At the r2SCAN level, an O atom (bonded to 2 In and 2 Zn; 2.65 Å from the defect) at interstitial H (charge -1; as a hydroxyl; nearest metals In at 2.6 Å, Zn at 2.6 Å, In at 2.6 Å, Zn at 2.7 Å and In at 2.9 Å) in amorphous In-Zn oxide (In:Zn = 1:1) (remark: not checked against measurements; a learned potential made the glass; it may ionize in a larger cell; metals trap two of the electrons, and in HSE06 such forms are almost never as stable as charge +1; without the cell's charged background, about 0.2 eV higher per unit of positive charge; with the core hole its sign may differ) shows an O 1s binding energy shift without final-state effects, relative to the O average in the defect-free film of 0.30 eV and an O 1s binding energy shift without final-state effects, relative to the same atom in the absence of the defect of -0.04 eV.

At the a mean-field microkinetic model on rev-vdW-DF2 (worse than guessing on published processes) level, CoSi growth by thermal atomic layer deposition on (100)-oriented, Co/Si-terminated CoSi with alternating exposures to Co(N,N'-dimethylacetamidinato)2 (first) and SiH4 (second) (doses: 10 Pa for 2 s then 100 Pa for 10 s, with 5 s purges, Me-amd: N,N'-dimethylacetamidinate) (remark: this model missed its lab check; growth from the precursor alone may be false; the precursor already loosens a ligand as it lands; the model has no sink for the precursor's carbon, so any that stays limits growth; by-products leave only because the model's crowding weakens their binding; unlimited, CVD-like growth from an endless supply of gas, off the film's composition, with solid C favoured) shows a net per-cycle Co growth at 100 °C of 2.2 atoms/nm², a net per-cycle Si growth at 100 °C of 4.5 atoms/nm², a net per-cycle Co growth at 300 °C of 17000 atoms/nm², a net per-cycle Si growth at 300 °C of 34000 atoms/nm², a net per-cycle Co growth at 400 °C of 72000 atoms/nm² and a net per-cycle Si growth at 400 °C of 140000 atoms/nm².

At the HSE06 (relaxed in HSE06) level, an interstitial N2 molecule in amorphous In-Ga-Zn oxide (In:Ga:Zn = 2:2:1) (at a site beside a void where it rests at charge 0 as an N2 molecule, with N bonded to no metal, and N bonded to no metal, Fermi level at the conduction band minimum, against N2 gas) (remark: a learned potential made the glass; not checked against measurements; without dispersion; one site in one model) shows an E_f (q = 0) of 1.48 eV.

According to a collision-limit estimate on r2SCAN-D4//PBE0-D3(BJ), the gas-phase reaction RhCp(CO)(thf) → RhCp(CO) + THF (thf: tetrahydrofuran) (remark: not checked against measurements; the program warned about an electronic state; a ground state's spin is unsure) has a log10 k∞ (s⁻¹), upper bound, 200 °C of 8.0, a log10 k∞ (s⁻¹), upper bound, 300 °C of 9.9 and a log10 k∞ (s⁻¹), upper bound, 400 °C of 11.2.

At the PBE0-D3(BJ)//ωB97X-D3(BJ) level, the gas-phase dissociative electron attachment e⁻ + ZrEtCl → ZrEt + Cl⁻ (remark: not checked against measurements; a ground state's spin is unsure) shows a reaction threshold energy from thermochemistry at 0 K of 1.91 eV.

According to transition-state theory on optB88-vdW//r2SCAN+rVV10, the reaction MoF6 → MoF6* (between the inhibitors) at a full inhibitor layer of butanethiol (bound by BuSH → C4H9S* + ½ H2; 5.6 per nm²), less one molecule per cell, on bare TiN(100) surface (1.78 nm² supercell, gas pressure 10 Pa) (remark: not checked against measurements; from a constrained structure, not a true saddle; the adsorbed precursor is ionized, so this holds only at about one per cell; the inhibitors move aside, over an unknown barrier; the reference layer relaxed to a lower form; the top may be a constrained point on the way into the layer; with estimated vibrations) has a log10(r_net / s⁻¹) per site at 250 °C, competing reactions neglected of 4.2, a log10(r_net / s⁻¹) per site at 400 °C, competing reactions neglected of 4.1 and a log10(r_net / s⁻¹) per site at 550 °C, competing reactions neglected of 3.8.

At the r2SCAN+rVV10 level, the reaction O-H* + HfI4 → O-HfI3* + HI on OH-terminated amorphous Al2O3 (7.2 OH nm⁻²) (surface cell area 1.11 nm²) (remark: not checked against measurements; one patch of a glass that a learned potential made; other bonds change too; the slab has a lower form) shows a ΔE_rxn (separated reactants → adsorbed products) of -1.54 eV, a ΔE_rxn (separated reactants → separated products) of -1.05 eV and a gaseous product desorption energy of 0.49 eV.

According to HSE06 on r2SCAN geometries, an O atom (neighbours Ga at 1.75 Å (which has 4 O), Zn at 1.90 Å (4 O), In at 2.16 Å (4 O); 3.3 Å from the defect) at an O vacancy holding one H (charge -1; as H on metal; the missing O was bonded to 2 In and 2 Zn; nearest metals In at 1.7 Å, Zn at 1.8 Å, In at 2.1 Å, Zn at 2.3 Å and Ga at 3.4 Å) in amorphous InGaZnO4 of low density (5.24 g/cm³) (remark: such values missed their lab check; a learned potential made the glass; it may ionize in a larger cell; metals trap two of the electrons, and in HSE06 such forms are almost never as stable as charge +1) has an electric quadrupole coupling constant C_Q of the O-17 nucleus of 4.84 MHz and an asymmetry parameter η of the electric field gradient tensor of 0.62.

At the r2SCAN+rVV10 level, a freestanding (0001)-oriented film of wurtzite ZnO (P63mc, 6 cation layers thick) (bare, faces named by its polarization as cut) (remark: not checked against measurements; the film left that phase as it relaxed, and what it became depends on the search) shows an interlayer separation Δz between cation planes 1 and 2 (plane 1 at the positive polar surface) of 2.365 Å, an interlayer separation Δz between cation planes 2 and 3 (plane 1 at the positive polar surface) of 2.417 Å, an interlayer separation Δz between cation planes 3 and 4 (plane 1 at the positive polar surface) of 2.399 Å, an interlayer separation Δz between cation planes 4 and 5 (plane 1 at the positive polar surface) of 2.417 Å and an interlayer separation Δz between cation planes 5 and 6 (plane 1 at the positive polar surface) of 2.365 Å.

According to TASK on r2SCAN geometries, the F-43m InP host with carbon incorporated at 3.12% of the phosphorus lattice positions (6.1×10²⁰ cm⁻³) (periodic impurity array (q = 0), undoped r2SCAN+rVV10 latt. params., w/o SOC) (remark: the same calculation in HSE06 missed its lab check) has a blue shift of the absorption edge of 0.164 eV, a m*_opt (holes) of 0.509 mₑ and an unscreened plasma frequency of 1.29 eV.

According to transition-state theory on optB88-vdW//r2SCAN+rVV10, the reaction Si(nBu)(OH)3 → Si(nBu)(OH)2* + OH* (Si(nBu)(OH)3 = butyltrihydroxysilane) on clean W(110) surface (1.13 nm² supercell, gas pressure 10 Pa) (remark: r2SCAN+rVV10 missed its lab check on sticking probabilities) has a log kb (base 10, backward reaction, s⁻¹) at 250 °C of 6.2.

At the r2SCAN with spin–orbit coupling level, La3TiBi5 [P63/mcm] (r2SCAN structure) (remark: without dispersion, so weakly bound layers or chains may lie too far apart) shows a resistivity–mean free path product for transport along a, constant-λ approximation of 82.7 ×10⁻¹⁶ Ω m², a ρ₀λ product along c (constant mean free path approximation) of 20.8 ×10⁻¹⁶ Ω m² and a ρλ product (constant mean free path, from the direction-averaged conductivity) of 41.5 ×10⁻¹⁶ Ω m².

According to CCSD(T)//ωB97X-D3(BJ), dissociative electron ionisation of isolated GaCl(AsH3) (products: GaCl, AsH3⁺, 2 e⁻) (remark: not checked against measurements) has a reaction threshold energy from thermochemistry at 0 K of 9.77 eV.

At the rev-vdW-DF2 level, adsorbed CHCC on Rh(211) (remark: this method missed its lab check) shows an energy of formation from CH4(g) and H2(g) of 3.36 eV.

At the r2SCAN+rVV10//rev-vdW-DF2 level, the reaction Ru(EtCp)(dmpd)* → Ru(CH3C(CH)CHC(CH2)CH3)(EtCp)* + H* on Ru(10-15) (dmpd: 2,4-dimethylpentadienyl) (remark: the same calculation in rev-vdW-DF2 missed its lab check) shows an intrinsic activation energy of the surface step, from the adsorbed reactant of 0.36 eV and a transition-state energy relative to the gas-phase reactant of -4.34 eV.

According to r2SCAN, La on Hf's site next to interstitial H in HfZrO4 [Pc] (polar orthorhombic phase, Hf and Zr in alternate (001) planes, charge 0, C1 symmetry, local vibrational mode: the highest of 2, mainly a stretch of O-H) has a fractional contribution of the defect's hydrogen atom to the kinetic energy of the mode of 0.94 and a mode kinetic energy fraction on O at 0.97 Å from the defect's H of 0.06.

According to r2SCAN+rVV10, the reaction Hf-O + H2O → Hf-OH + H-O of one molecule with one Hf-O bond in non-crystalline HfO2 (at one 2.21 Å bond picked as typical, with the attacked Hf bonded to 6 O, and the leaving O to 4 Hf at angles of 92°, 97° and 121° to the bond, in the product) (remark: a learned potential made the glass; other bonds change too) has a partial charge of the attacked hafnium from Bader analysis of 2.60 e, a Bader effective charge of the departing O atom of -1.35 e, a Bader charge of the molecule-derived O of -1.33 e and a partial charge (Bader) on the transferred H of 0.61 e.

According to PBEsol (partly with r2SCAN force constants) + T-matrix and Boltzmann transport, a P-for-O substitution in alpha-BeO (defect conc. 1E20/cm³, zero charge, 1 unpaired e⁻, directional avg.) (remark: the same calculation in r2SCAN missed its lab check; leaves out scattering by the defect's spin or reorientation; the change in the bonds probably reaches beyond the atoms calculated; from a small supercell, whose images affect the defect strongly; rough, as an atom is too loosely held to be harmonic) has a reduction in lattice thermal conductivity at room temperature of 67 % and a defect contribution to the thermal resistivity at room temperature of 5.4 m K/kW.

According to r2SCAN, an extra Mo atom in amorphous Cu50Zr50 (relaxed from the largest voids, mean over sites) (remark: not checked against measurements; a learned potential made the glass) has an E_sol (ref. bulk Mo) of 0.79 eV and a solution energy at the saddle point of the lowest-barrier hop, relative to bulk Mo of 1.75 eV.

According to optB88-vdW//r2SCAN+rVV10, the reaction OH* + OctPO3H2 → C8H18O3P* + H2O (OctPO3H2 = octylphosphonic acid) on methylated amorphous SiO2 (a model of SiOCH), with 2.8 Si-CH3 and 1.4 OH per nm² (2.90 nm² cell) (remark: not checked against measurements; one patch of a glass that a learned potential made; the slab may have a lower form) has a ΔE_rxn (separated reactants → adsorbed products) of -1.22 eV, a ΔE_rxn (separated reactants → separated products) of -0.69 eV and a gaseous product desorption energy of 0.52 eV.

At the LAK on r2SCAN geometries level, a Ga atom (bonded to 4 O; 3.84 Å from the defect) at an O vacancy holding one H (charge -1; as H on metal; the missing O was bonded to 4 In; nearest metals In at 2.0 Å, In at 2.1 Å, In at 2.2 Å, In at 2.8 Å and Ga at 3.3 Å) in amorphous In-Ga oxide (In:Ga = 1:2) (remark: such values missed their lab check; a learned potential made the glass; metals trap two of the electrons, and in HSE06 such forms are almost never as stable as charge +1) shows a C_Q(⁷¹Ga) of 18.3 MHz.

According to ωB97M-V/SMD//B3LYP-D4, the first transition state in the aqueous cleavage of the Ge-Ge bond of Ge(OH)3-GeH3 (a cluster model of germanium) by water (3 further explicit waters, in pure water, associative path; at this point: Ge-O forms and 2 H transfers) has a Ge–Ge(leaving group) Wiberg bond index of 0.88, an IAO-derived charge of the germanium center of 1.35 e, a leaving Ge atom charge (IAO) of 0.21 e and a WBI of the forming Ge–O bond of 0.48.

At the RPBE//rev-vdW-DF2 level, the reaction TiCpCl3* + H* → TiCl3* + CpH* on Si-terminated C54-TiSi2(111) (remark: this method puts whole depositions too far uphill) shows a reaction energy with each species adsorbed separately of 0.57 eV.

According to PBE0-D3(BJ)/SMD//B3LYP-D4, the aqueous reaction CH3COOH + Si(OH)3(OB(OH)2) → B(OH)2(OC(O)(CH3)) + Si(OH)4 (in pure water, 1 M undissociated molecules, continuum solvation only) (remark: checked against only a few measurements) has a reaction free energy at 25 °C of 19.5 kJ/mol.

At the r2SCAN+rVV10 level, MoOF4 adsorbed on a full inhibitor layer of acetic acid (bound by AcOH + NH2* → C2H3O2* + NH3; 4.3 per nm²), less one molecule per cell, on a-Si3N4 with 4.3 NH2/nm² and 4.3 NH/nm² (surface cell area 1.16 nm²) (remark: not checked against measurements; one patch of a glass that a learned potential made; the slab has a lower form) shows an adsorption energy for molecular (undissociated) adsorption, negative if favorable of -1.27 eV.

According to transition-state theory on PBE0-D3(BJ), the gas-phase reaction CrCp2 + HF → CrCpF + CpH (remark: not checked against measurements; a ground state's spin is unsure; the products need a change of spin; the barrier from the reactants' complex may be much higher) has a log10 k_eff (s⁻¹) per molecule at 100 Pa co-reactant pressure and 200 °C of -7.3, a log10 k_eff (s⁻¹) per molecule at 100 Pa co-reactant pressure and 300 °C of -5.5 and a log10 k_eff (s⁻¹) per molecule at 100 Pa co-reactant pressure and 400 °C of -4.2.

According to transition-state theory on PBE0-D3(BJ), the gas-phase reaction AlEt3 + H2S → AlEt2(SH) + C2H6 (remark: not checked against measurements; the barrier from the reactants' complex may be much higher) has a log10 k_eff (s⁻¹) per molecule at 100 Pa co-reactant pressure and 200 °C of 2.7, a log10 k_eff (s⁻¹) per molecule at 100 Pa co-reactant pressure and 300 °C of 2.6 and a log10 k_eff (s⁻¹) per molecule at 100 Pa co-reactant pressure and 400 °C of 2.6.

At the r2SCAN+rVV10 level, pseudomorphic Os on Au(111) (remark: this method missed its lab check on wetting) shows a ΔEf (ML 1) per atom vs. unstrained bulk metal, negative for wetting of 2.38 eV, a ΔE per atom for adding monolayer 2 from unstrained bulk metal of -0.32 eV, a ΔE per atom for adding monolayer 3 from unstrained bulk metal of 0.16 eV, a difference in surface energy between the 1 ML-covered and clean substrate, film atoms referenced to the bulk metal of 5.24 J/m², an average energy per atom to desorb the whole first monolayer as free atoms of 6.18 eV and an energy per atom for the first ML to go subsurface, under the outermost substrate layer of -0.58 eV.

According to PBE0-D3(BJ)/SMD//B3LYP-D4 with no outer waters and a literature proton hydration energy, the aqueous-phase reaction C4H6O4 = C4H5O4⁻ + H⁺ (ligand, in any protonation state: succinate) (remark: the same calculation in ωB97M-V/SMD missed its lab check; the method's mean absolute error on like measurements is 3.8 log units) has an acidity constant pK_a at 25 °C of 8.2.

According to B3LYP-D4/C-PCM, the second transition state in the aqueous cleavage of the Si-N bond of SiF2-NH in the ring SiF2NH(SiH2NH)2 (a cluster model of silicon nitride) by acid hydrolysis with H3O⁺ (3 further explicit waters, etchant at 1 mol/L, associative path; at this point: H transfer) has a distance between the central Si and the leaving N of 1.746 Å and a modulus of the imaginary frequency ωi of 439 cm-1.

According to r2SCAN, HfO2 in the tetragonal P42/nmc structure with Ba replacing 3.12% of the cations, charge-balanced by vacancies on 1.56% of the O sites (on a (111) polar-phase template at +1% epitaxial strain, in its own energetically favored orientation, one Hf31BaO63 quasirandom configuration) (remark: not checked against measurements; the tetragonal cell is distorted, and is tetragonal only on average) has an average high-frequency dielectric constant ε∞ of 4.72.

At the r2SCAN level, an extra F atom in amorphous TiSi (in one cell, at the most stable site, with nearby atoms Ti 2.05, Ti 2.15, Ti 2.16, Ti 2.24 Å away) (remark: a learned potential made the glass) shows a ν_min of the three F modes (host fixed) of 274 cm-1, a F local vibrational mode (LVM) frequency (middle of three, fixed host) of 326 cm-1 and a F vibrational frequency (frozen host, highest of three modes) of 375 cm-1.